Crystal & Symmetry & Case & Theory & Remark & Result \\
\hline
AsCu3S4 & Pmn21, no. 31 & - & r2SCAN+SOC & The undoped crystal's own electrons and holes change the coefficient by 10 μV/K or more up to 10¹⁸ per cm³ at 300 K, up to 10²⁰ at 600 K and up to 10²⁰ at 900 K, and the second set's often at heavier doping and lower temperature too. Those values, of which some even have their sign reversed, hang on the gap, and on giving electrons and holes the same relaxation time. r2SCAN usually makes a gap too narrow. HSE06 gives these bands a gap of 0.94 eV & intrinsic Seebeck coefficient at 300 K -227 uV/K; intrinsic Seebeck coefficient at 600 K -99 uV/K; intrinsic Seebeck coefficient at 900 K -31 uV/K \\
C20H20MnN2O8 & P-1 & - & r2SCAN+rVV10 & - & avg. on-site spring constant k of N 620 N/m; avg. on-site spring constant k of H 233 N/m; avg. on-site spring constant k of Mn 135 N/m; avg. on-site spring constant k of C 802 N/m; avg. on-site spring constant k of O 453 N/m \\
CoFeMn6 & P4/mmm, no. 123 & - & r²SCAN & - & Mn RMS displacement per axis at 0 K 0.042 angstrom; Fe RMS displacement per axis at 0 K 0.040 angstrom; Co RMS displacement per axis at 0 K 0.039 angstrom \\
MgTiN2 & Pnma & electrons & r2SCAN+SOC & The undoped crystal's own electrons and holes change the coefficient by 10 μV/K or more up to 10¹⁸ per cm³ at 900 K, and the second set's often at heavier doping and lower temperature too. Those values hang on the gap, and on giving electrons and holes the same relaxation time. r2SCAN usually makes a gap too narrow. HSE06 gives these bands a gap of 1.65 eV & Seebeck coefficient (1e+18 cm⁻³ doping, 900 K) -524 uV/K; Seebeck coefficient (1e+19 cm⁻³ doping, 900 K) -447 uV/K; Seebeck coefficient (1e+20 cm⁻³ doping, 900 K) -255 uV/K; Seebeck coefficient (1e+21 cm⁻³ doping, 900 K) -97 uV/K \\